Simulation summary

formula, case, method, remark, log10 of the rate constant for non-dissociative desorption in s⁻¹ at 150 °C
clean W(110), "(cyclopentadienyl)tris(dimethylamido)hafnium adsorbed on a full inhibitor layer of 1-octanethiol (bound by OctSH → C8H17S* + ½ H2; 6.1 per nm²), 1.48 nm² cell", transition-state theory on optB88-vdW//r2SCAN+rVV10, not checked against measurements; with estimated vibrations, 12.1